Computed values

HSE06 ΔSCF on r2SCAN geometries gives a Ga atom (with a share of the trapped electrons; neighbours O at 1.90, 1.94 and 1.97 Å; nearest metal Zn at 2.40 Å; 1.92 Å from the defect) at an O vacancy holding one H (charge -1; as H on metal; the missing O was bonded to 2 Ga and 1 Zn; nearest metals Zn at 1.8 Å, Ga at 1.9 Å, Ga at 2.1 Å, Zn at 2.7 Å and Ga at 3.4 Å) in amorphous gallium-zinc oxide (1:2 Ga:Zn) (remark: not checked against measurements; a learned potential made the glass; metals trap two of the electrons, and in HSE06 such forms are almost never as stable as charge +1; without the cell's charged background, about 0.2 eV higher per unit of positive charge) a core-level Ga 2p binding-energy shift (relative to its element's mean in the defect-free film) of -0.64 eV.
r2SCAN ΔSCF gives a Ga dopant on a Mg site neighboring a Mg vacancy (Ga$_\text{Mg}$–V$_\text{Mg}$) in B1 MgO (charge -1, atom: Ga with 6 O at 1.96 to 2.14 Å, part of the defect) (remark: such values missed their lab check, which had only other elements) a core-level Ga 2p binding-energy shift (relative to Ga on Mg's site at charge +1) of -0.83 eV, an initial-state part of the Ga 2p shift (relative to Ga on Mg's site at charge +1) of -0.83 eV and a final-state (screening) part of the Ga 2p shift (relative to Ga on Mg's site at charge +1) of 0.00 eV.
HSE06 ΔSCF on r2SCAN geometries predicts that a Ga atom (neighbours O at 1.84, 1.88 and 1.92 Å; H at 1.53 Å; nearest metal In at 3.15 Å; 1.53 Å from the defect) at an O vacancy holding two H (charge 0; as two H on metals; the missing O was bonded to 1 In and 2 Ga; nearest metals Ga at 2.0 Å, Ga at 2.1 Å, In at 2.4 Å, In at 2.9 Å and Ga at 3.6 Å) in amorphous indium-gallium oxide (2:1 In:Ga) (remark: not checked against measurements; a learned potential made the glass) has a core-level Ga 2p binding-energy shift (relative to its element's mean in the defect-free film) of -0.09 eV.
LAK ΔSCF on r2SCAN geometries predicts that the metal atom (of those within 4 Å) whose 1s level changes most at interstitial H (charge +1) in amorphous InGaZnO$_{4}$ quenched at 270 K/ps (remark: not checked against measurements; a learned potential made the glass; without the cell's charged background, about 0.2 eV higher per unit of positive charge; some sites include a lasting rearrangement of the glass) has a core-level Ga 2p binding-energy shift (relative to its element's mean in the defect-free film, mean over 14 sites where that is Ga) of 0.36 eV, a core-level Ga 2p binding-energy shift (relative to its element's mean in the defect-free film, lowest of 14 sites where that is Ga) of -0.08 eV, a core-level Ga 2p binding-energy shift (relative to its element's mean in the defect-free film, highest of 14 sites where that is Ga) of 0.66 eV, a core-level Ga 2p binding-energy shift (relative to its element's mean in the defect-free film, mean over the 10 sites where it's bonded to 4 O) of 0.38 eV, a core-level Ga 2p binding-energy shift (relative to its element's mean in the defect-free film, mean over the 4 sites where it's bonded to 5 O) of 0.33 eV and a core-level Zn 2p binding-energy shift (relative to its element's mean in the defect-free film, mean over 13 sites where that is Zn) of 0.44 eV.